Simulation summary

Task: estimate the DFT (r2SCAN) result for MgHfVN3 (C2/m).
Answer: mean atomic volume 10.3 Å3/atom

Task: estimate the DFT (r2SCAN) result for BC3N (R-3m).
Answer: mean atomic volume 9.2 Å3/atom

Q: What does DFT (r2SCAN) give for VNiC (P42/mmc)?
A: The mean atomic volume is 10.3 Å3/atom.

Task: estimate the DFT (r2SCAN) result for Sc2Zr9TiB24 (P6/mmm).
Answer: mean atomic volume 10.1 Å3/atom